Computed values

## tin carbide (SnC) (No. 186), (0001) in-plane biaxial strain of +3%, no out-of-plane cell relaxation
GLLB-SC results
mh* (harmonic average over directions): 0.135 mₑ

## GaAl3B2As6 (Cm), -0.5% biaxial strain in the (001) plane
rSCAN results
mh* (harmonic average over directions): 0.238 mₑ

## Bi₂SSeTe (No. 160)
r2SCAN+D4 results
mh* (harmonic average over directions): 0.542 mₑ

## NaTlO (No. 186), -0.5% (0001) biaxial strain
DFT-r2SCAN results
mh* (harmonic average over directions): 1.645 mₑ
ΔE vs. the undeformed cell: 0.393 meV per atom
average of the two in-plane principal stresses (tension taken as positive): -0.510 GPa

## ordered Sc₀.₇₅In₀.₂₅N (No. 65), uniaxial strain ∥ [001]: +2%
revPBE results
mh* (harmonic average over directions): 0.420 mₑ

## strontia (SrO) (No. 129)
DFT (LDA) results
remark: doubtful
mh* (harmonic average over directions): 1.489 mₑ

## La₂LuTaO₇ (No. 65)
SCAN results
remark: doubtful
mh* (harmonic average over directions): 1.466 mₑ

## TiSi₂O₆ (No. 21), constrained to the SnSi₂O₆ lattice
DFT-PBEsol results
remark: doubtful
mh* (harmonic average over directions): 2.242 mₑ

## PbSiO₄ (No. 82)
DFT-PBE results
remark: doubtful
mh* (harmonic average over directions): 4.521 mₑ

## ordered Zr₀.₅Hf₀.₅O₂ (No. 18)
DFT-r2SCAN results
remark: doubtful
mh* (harmonic average over directions): 2.579 mₑ

## ordered Ga₀.₅Al₁.₅Se₃ (No. 8)
mBJ results
remark: doubtful
mh* (harmonic average over directions): 1.012 mₑ

## BaAl2B2O7 (R32), -3% biaxial strain in the (0001) plane
revPBE+D3 results
remark: doubtful
mh* (harmonic average over directions): 6.223 mₑ

## SrPbTi₂O₆ (No. 38)
SCAN results
remark: doubtful
mh* (harmonic average over directions): 1.470 mₑ

## LaBiAl₂O₆ (No. 164), constrained to the LaYAl₂O₆ lattice
revTPSS results
mh* (harmonic average over directions): 1.893 mₑ

## tungsten(VI) oxide (WO₃) (No. 129), uniaxial strain ∥ [001]: +1.5%
DFT-PBEsol results
remark: doubtful
mh* (harmonic average over directions): 1.637 mₑ

## ordered Sc₀.₇₅In₀.₁₂₅Al₀.₁₂₅N (No. 47)
DFT-PBE results
mh* (harmonic average over directions): 0.369 mₑ